Within r²SCAN+rVV10, one Ne atom in non-crystalline SiCN hydrogenated to 21 at.% H (cell formula Si46N32C26H28) (at one cell's bottleneck, in a ring of 10 Si, 7 C and 3 N atoms, centred 1.83 Å from the nearest atom of the undisturbed glass, closest contact Ne to H 1.97 Å, at the transition state) (remark: the glass is a bond-switching model) is found to have an atoms-in-molecules (AIM) charge on neon of -0.04 e, a Δr_max of the host atoms of 0.15 Å and a ΔE_strain of the amorphous host of 0.07 eV.

Within DD-r²SCAN, a complex of Mg replacing Zn and a Zn-on-Ga antisite in IGZO (InGaZnO4) (P2/m) (cation-ordered cell, M = 1 μB at charge 0, M = 0 μB at charge -1) (remark: such values missed their lab check) is found to have a photon energy of vertical emission on electron capture at charge 0, if radiative of 1.58 eV, an E_abs for electron photoemission to the conduction band from q = -1 (vertical) of 3.73 eV, a vertical photoluminescence energy for hole capture at charge -1 of 0.35 eV and a vertical optical ionization energy, hole to the valence band, initial charge state 0 of 2.50 eV.

Within r2SCAN, Mn diffusion via vacancies in platinum dialuminide (PtAl2) (Fm-3m) (substitutional on the Al site, paired with V_Al) is found to have a net Bader charge of the Mn atom in the transition state of 0.82 e, a μ(Mn) at the transition state of 4.00 μ_B, a transition-state relaxation volume of -1.9 Å³, a d_min(Mn-Pt) at the TS of 2.58 Å and a d_min(Mn-Al) at the TS of 2.87 Å.

A Zr atom (in C5H5Zr; bonded to 5 C, and to 3 O of the surface) of the adsorbed product of the step O-H* + (O)2Zr(C5H5)(NMe2)* → (O)3Zr(C5H5)* + HNMe2 (earlier: ZrCp(NMe2)3 binds at O-H and loses NMe2 as HNMe2, then the grafted group loses NMe2 as HNMe2 to another O-H) on ZrO2(-111) (monoclinic, hydroxylated, bridging OH at 4.5 nm⁻²) (adsorbed at an areal density of 0.75/nm²) was studied in r²SCAN ΔSCF on r²SCAN+rVV10 geometries (remark: its lab check passed, but had no case like this; its calibration, in a metal, may not carry over; the product may have lower forms; less sure for a transition metal in a compound), where its Zr 3d5/2 BE (vs. E_vac of the adsorbate-free surface, one-point calibration to experiment) equals 185.87 eV.

the reaction Si3H8* → SiH3SiH2SiH2* + H* on Si-terminated tetragonal MoSi2(112) precovered with 14.5 F per nm² (1.24 nm² cell) was studied in optB88-vdW//rev-vdW-DF2 (remark: the same calculation in rev-vdW-DF2 missed its lab check on clean surfaces' barriers; the layer has a lower arrangement that the search missed; the barrier may be far too high, as the path may not begin at the reactant's lowest pose; the surface itself rearranges; counts from the reactant's rearranged layer; the top may be too high, as its layer is in a higher form than the reactant's; may include a further rebuilding of the surface), where its TS energy vs. gas-phase reactant equals 0.96 eV and its transition-state destabilisation relative to the clean surface, both energies referenced to the gas (positive = less stable) equals 1.21 eV.

Within HISS, Si on Ga's site with added H near the interface of Al2O3 on cation-terminated In0.5Ga0.5As(001) (3.7 Å inside In0.5Ga0.5As from interface 1, the cation-terminated top In0.5Ga0.5As (001) surface capped by Al2O3) (remark: one site in one model; the passivant doesn't stay bonded at the defect; includes a wider rearrangement of the stack; not checked against measurements) is found to have a passivation energy ΔE_pass w.r.t. molecular H2 at EF − E_VBM = Eg/2 in In0.5Ga0.5As (< 0 if exothermic) of 0.68 eV.

Within HSE06, a complex of Sc replacing Al and a vacant N site in wurtzite aluminum nitride (P63mc) (most stable geometry for each charge state) (remark: not checked against measurements) is found to have a trace of the relaxation volume tensor for q = +1, EF at the VBM of 4.5 Å³, a relaxation volume in charge state +1 with the Fermi level at the conduction band minimum of 11.5 Å³, a strain derivative of the defect formation energy, dE_f/dε, for biaxial tension in the (001) plane, q = +1, EF at the VBM of -48 meV/%, a strain derivative of the defect formation energy for uniaxial stress along [100] (tensile strain positive), charge state +1, EF at the VBM, minimum over defect orientations of -27 meV/% and an upper limit over orientations of the formation energy vs. tensile strain slope, uniaxial stress along [100], charge +1, Fermi energy at the valence band edge of 4 meV/%.

Within CCSD(T) with measured sublimation enthalpies and rev-vdW-DF2's formation energy of the solid, the reaction 13 Al(CH3CH(CH2)CH3)3(g) + 2 IrF6(g) → Ir2Al9(s) + 4 AlF3(g) + 39 CH3C(CH2)CH3(g) + 39/2 H2(g) is found to have a change in enthalpy on reaction, ΔH, at 298 K of -12.64 eV.